| compound | space group | theory | result |
|---|---|---|---|
| CaRhSn3 | I4mm | r2SCAN | distance between the nearest rhodium and tin atoms 2.52 angstrom; distance between the nearest calcium and tin atoms 3.45 angstrom |
| VNiPd4 | C2/m | r2SCAN | plasma frequency ω_p 4.31 eV; Fermi velocity v_F (rms) 3.37 ×10⁵ m/s; resistivity–mean free path product (ρλ) 10.6 ×10⁻¹⁶ Ω m²; lowest free-carrier plasma energy 3.97 eV; largest principal value of ω_p 4.90 eV; ρλ along the most favorable axis 8.48 ×10⁻¹⁶ Ω m² |